r²SCAN run on BaCl2 in Pnma, #62, neutral chlorine vacancy defect (Vac_Cl) (3-fold site), 24-atom host supercell, Cl-rich regime (remark: doubtful: it includes the strain energy of another functional's geometry) finished: energy of formation = 4.79 eV
PBE+D3(BJ) run on Cu2WS2Se2 in Cmm2, sheet, 2 layers finished: computed E_g^dir = 1.451 eV
LDA run on cubic SrTiO3 in Pm-3m, In substituting for Ti, 25% In finished: computed largest E_g near the Fermi energy = 2.627 eV, computed energy gap between occupied and unoccupied states = 0.000 eV; vs observed: undoped SrTiO3 (Pm-3m): band gap 3.2 eV (298 K)
PBEsol run on G-phase MnAl12(001) slab, 7.4 Å thick film finished: surface energy = 1.29 J m-2